Computed values

crystal	space group	case	theory	result
Fe2Co3PdNi2	No. 25	+1.2% shear deformation between [001] and [010]	MACE-MPA-0 (machine-learned potential)	strain energy per atom 0.619 meV atom⁻¹; σ_shear 1.386 GPa
PbSnNb2O6	No. 123	+0.8% (100) biaxial strain	MACE-MPA-0 (machine-learned potential)	strain energy per atom 1.509 meV atom⁻¹; average in-plane stress (tensile positive) 2.154 GPa